Computed values

the gas-phase insertion TiCpCl3 + SiCl2 → Ti(SiCl3)CpCl2; ωB97X-D3(BJ); Hirshfeld charge at the Ti center of the product 0.27 e; Hirshfeld charge at the Si center of the product 0.20 e